DFT results

Calculations on Er2RhSi3 in C2221 with r²SCAN+rVV10 yield an enthalpy of formation of -0.95 eV atom⁻¹. With hybrid DFT (HSE06), we obtain for orthorhombic K2Pt3S4 in Fmmm, No. 69 a calculated energy band gap of 2.24 eV.